{"formula": "Ag3OsBr9", "sg": "Cc", "xc": "r2SCAN+rVV10", "formation enthalpy [eV atom⁻¹]": -0.27}
{"formula": "C14H17N3O3", "sg": "P-1", "xc": "r2SCAN+rVV10", "distance between the nearest hydrogen and oxygen atoms [Å]": 0.98, "distance between the nearest carbon and hydrogen atoms [Å]": 1.08, "distance between the nearest oxygen and nitrogen atoms [Å]": 1.23, "distance between the nearest carbon and nitrogen atoms [Å]": 1.29, "N–N nearest-neighbor distance [Å]": 1.37, "C–C nearest-neighbor distance [Å]": 1.38}
{"formula": "CsAuPuS3", "sg": "Cmcm", "xc": "r2SCAN+rVV10", "electron effective mass for density of states calculations [mₑ]": 5.9, "N_C (300 K) [cm^-3]": 3.6e+20, "CB1–CB2 separation within the CBM spin channel [eV]": 0.00, "energy of the opposite-spin conduction band minimum above the CBM [eV]": 1.34, "hole effective mass [mₑ]": 1.7, "hole DOS mass m_dh [mₑ]": 2.0}
{"formula": "Ac2CuOsO8", "sg": "P-1", "xc": "HSE06", "theoretical E_g^dir [eV]": 1.01, "theoretical fundamental gap including spin–orbit effects [eV]": 0.91}
{"formula": "Al2O11Se4", "sg": "Pc", "xc": "r2SCAN", "3p orbital population per Al atom (occupied states)": 0.7, "VBM-referenced center of mass of the occupied Al 3p partial DOS [eV]": -4.80, "4p orbital population per Se atom (occupied states)": 2.1, "VBM-referenced center of mass of the occupied Se 4p partial DOS [eV]": -4.94, "2p orbital population per O atom (occupied states)": 4.9, "VBM-referenced center of mass of the occupied O 2p partial DOS [eV]": -2.88}
{"formula": "CoFeIr3", "sg": "R3m", "xc": "r2SCAN", "magnetic polarization J [T]": 0.16, "spin polarization P at the Fermi energy [%]": 6}
{"formula": "C2CuKO6", "sg": "R-3", "xc": "r2SCAN", "theoretical E_g^dir [eV]": 1.18}
{"formula": "monoclinic Bi5IO7", "xc": "r2SCAN+rVV10", "energy above hull (E_hull) [meV per atom]": 12, "cohesive energy [eV atom⁻¹]": 3.93, "D_calc [g/cm^3]": 8.76, "ΔH_f (incl. SOC) [eV atom⁻¹]": -1.141}